- the (1 1 10)[1-10] symmetric tilt grain boundary in C11b WSi2: r²SCAN radius of the largest interstitial hole, to the nearest nucleus 2.09 Å
- the Σ11 (113)[1-10] symmetric tilt grain boundary in fcc Rh: r²SCAN radius of the largest interstitial hole, to the nearest nucleus 2.05 Å
- the Σ51 (117)[1-10] symmetric tilt grain boundary in CsCl-type RuAl: r²SCAN radius of the largest interstitial hole, to the nearest nucleus 2.03 Å
- the Σ11 (995)/(-3 -3 13)[1-10] asymmetric tilt grain boundary in fcc Ir: r²SCAN radius of the largest interstitial hole, to the nearest nucleus 2.13 Å
- Σ35 (513)[11-2] symmetric tilt grain boundary in rock-salt TiC: r²SCAN radius of the largest interstitial hole, to the nearest nucleus 1.97 Å
- Σ3 (111)[1-10] symmetric tilt grain boundary in diamond-cubic C: r²SCAN radius of the largest interstitial hole, to the nearest nucleus 1.65 Å
- (41-52) twin boundary in hcp ruthenium: r²SCAN radius of the largest interstitial hole, to the nearest nucleus 2.28 Å
- the asymmetric 26.5° grain boundary (7 -12 4)/(-13 -6 2) (Σ19) in fcc Cu: r²SCAN (remark: may depend on the cell's size) radius of the largest interstitial hole, to the nearest nucleus 1.98 Å
- the Σ87 (11 -7 2)[11-2] symmetric tilt grain boundary in bcc Mo: r²SCAN radius of the largest interstitial hole, to the nearest nucleus 2.20 Å
- Σ19 (116)[1-10] symmetrical tilt grain boundary in body-centered cubic tantalum: r²SCAN radius of the largest interstitial hole, to the nearest nucleus 2.10 Å
- Σ39 (111) twist grain boundary in fcc Al: r²SCAN radius of the largest interstitial hole, to the nearest nucleus 2.02 Å
- Lu-rich antiphase boundary on (1 0 1) with displacement vector 1/2[1 -1 0] in L12 Al3Lu: r²SCAN radius of the largest interstitial hole, to the nearest nucleus 2.10 Å
- the (100) twin boundary in β-Ga2O3: r²SCAN radius of the largest interstitial hole, to the nearest nucleus 1.92 Å
- the (131) twin boundary in C54 TiSi2, with a the shortest axis and c the longest: r²SCAN radius of the largest interstitial hole, to the nearest nucleus 1.89 Å
- the Σ17 (223)[1-10] symmetric tilt grain boundary in rock-salt HfN: r²SCAN (remark: a lower structure may exist; may depend on the cell's size) radius of the largest interstitial hole, to the nearest nucleus 2.29 Å
- (113) twin boundary of MnP-structured NiSi: r²SCAN radius of the largest interstitial hole, to the nearest nucleus 2.14 Å
- symmetric Σ29 (520) [001] tilt boundary in fcc gold: r²SCAN (remark: may depend on the cell's size) radius of the largest interstitial hole, to the nearest nucleus 2.28 Å
- Σ51 (117)[1-10] symmetric tilt grain boundary in rock-salt MgO: r²SCAN radius of the largest interstitial hole, to the nearest nucleus 3.31 Å
- Σ9 (552)/(-1-12)[1-10] asymmetric tilt grain boundary in bcc Fe: r²SCAN (remark: r2SCAN probably overstates its magnetism) radius of the largest interstitial hole, to the nearest nucleus 1.84 Å
- (311) twin boundary in rutile TiO2: r²SCAN (remark: may depend on the cell's size) radius of the largest interstitial hole, to the nearest nucleus 2.00 Å
- (3 1 0) antiphase domain boundary with translation vector 1/2[1 -1 1] in NiAl with the CsCl structure: r²SCAN radius of the largest interstitial hole, to the nearest nucleus 1.71 Å
- (11-23)[1-100] STGB in hcp Ti: r²SCAN (remark: r2SCAN puts another bulk phase lower; may depend on the cell's size; the boundary is a wide layer) radius of the largest interstitial hole, to the nearest nucleus 2.07 Å
- the Σ3 (77-5)/(-1 -1 11)[1-10] asymmetric tilt grain boundary in rock-salt TiN: r²SCAN radius of the largest interstitial hole, to the nearest nucleus 2.00 Å
- Σ = 51 (117) STGB (tilt axis [1-10]) in fcc-Ag: r²SCAN radius of the largest interstitial hole, to the nearest nucleus 2.23 Å